crystal, symmetry, functional, result
potassium niobium vanadium chloride (K2NbVCl6), #12, r²SCAN+U+rVV10, E_form -1.75 eV atom⁻¹
Be7BAs3, #160, r2SCAN meta-GGA, density 3.69 g/cc; E_compound − E_competing phases 89 meV per atom; cohesive energy of the solid 3.81 eV atom⁻¹; DOS at EF 0.02 per eV per atom
vanadium oxide (V4O7), #160, DFT (PBE), site magnetic moment (max.) 1.34 μ_B; saturation magnetic polarisation Js 0.51 T; absolute spin polarisation at the Fermi level 100 %; energy of the lowest non-ferromagnetic order relative to the ferromagnetic state 22 meV per magnetic atom
cesium iron chromium oxide (CsFeCrO4), #173, DFT (PBE), site magnetic moment (max.) 3.17 μ_B; saturation magnetic polarisation Js 0.27 T; absolute spin polarisation at the Fermi level 100 %; energy of the lowest non-ferromagnetic order relative to the ferromagnetic state 55 meV per magnetic atom